Simulation summary

gallium zinc oxide (amorphous, 1 Ga per 1 Zn), Zn atom (neighbours O at 1.93, 1.99 and 2.00 Å; H at 1.70 Å; nearest metal Zn at 2.80 Å; 1.7 Å from the defect) at an O vacancy holding one H (charge 0; as H on metal; the missing O was bonded to 1 Ga and 2 Zn; nearest metals Zn at 1.6 Å, Ga at 1.9 Å, Zn at 1.9 Å, Ga at 3.3 Å and Ga at 3.4 Å); LAK on r2SCAN geometries (remark: not checked against measurements; a learned potential made the glass; the isotropic part lacks core polarization; this form is never the stable one in HSE06); isotropic ⁶⁷Zn hyperfine coupling: 45.9 MHz; principal ⁶⁷Zn hyperfine value (smallest in size): 42.6 MHz; principal ⁶⁷Zn hyperfine value (middle in size): 43.2 MHz; principal ⁶⁷Zn hyperfine value (largest in size): 52.0 MHz
amorphous In-Ga-Zn oxide (In:Ga:Zn = 2:1:2), Zn atom (neighbours O at 1.98, 1.99, 2.06 and 2.08 Å; nearest metal Zn at 2.82 Å; 4.18 Å from the defect) at an O vacancy with one H 3.8 Å away (charge 0; as H on metal; the missing O was bonded to 2 In and 1 Zn; the metals nearest to the vacant site are Zn at 1.6 Å, Ga at 1.8 Å, Zn at 2.2 Å, Zn at 3.1 Å and In at 3.1 Å); LAK on r2SCAN geometries (remark: not checked against measurements; a learned potential made the glass; the isotropic part lacks core polarization; this form is never the stable one in HSE06); isotropic ⁶⁷Zn hyperfine coupling: 23.8 MHz; principal ⁶⁷Zn hyperfine value (smallest in size): 22.9 MHz; principal ⁶⁷Zn hyperfine value (middle in size): 23.1 MHz; principal ⁶⁷Zn hyperfine value (largest in size): 25.3 MHz
amorphous InGaZnO_x (In/Ga/Zn molar ratio 1/4/1), Zn atom (neighbours O at 1.95, 1.99 and 2.07 Å; nearest metal Ga at 2.84 Å; 1.66 Å from the defect) at an O vacancy (charge +1; the missing O was bonded to 2 Ga and 1 Zn; nearest metals Ga at 1.7 Å, Zn at 1.7 Å, Ga at 2.9 Å, Ga at 3.1 Å and Ga at 3.3 Å); DFT (r2SCAN) (remark: not checked against measurements; a learned potential made the glass; the isotropic part lacks core polarization; this form is never the stable one in HSE06); isotropic ⁶⁷Zn hyperfine coupling: 93.0 MHz; principal ⁶⁷Zn hyperfine value (smallest in size): 85.0 MHz; principal ⁶⁷Zn hyperfine value (middle in size): 91.0 MHz; principal ⁶⁷Zn hyperfine value (largest in size): 104 MHz
gallium zinc oxide (amorphous, 2 Ga per 1 Zn), Zn atom (neighbours O at 1.88, 1.88 and 1.91 Å; nearest metal Ga at 2.75 Å; 1.91 Å from the defect) at an O vacancy (charge +1; the missing O was bonded to 2 Ga and 1 Zn; nearest metals Ga at 1.8 Å, Zn at 1.9 Å, Ga at 2.2 Å, Ga at 2.7 Å and Zn at 3.3 Å); DFT (r2SCAN) (remark: not checked against measurements; a learned potential made the glass; the isotropic part lacks core polarization; this form is never the stable one in HSE06); isotropic ⁶⁷Zn hyperfine coupling: 42.3 MHz; principal ⁶⁷Zn hyperfine value (smallest in size): 32.6 MHz; principal ⁶⁷Zn hyperfine value (middle in size): 34.8 MHz; principal ⁶⁷Zn hyperfine value (largest in size): 59.3 MHz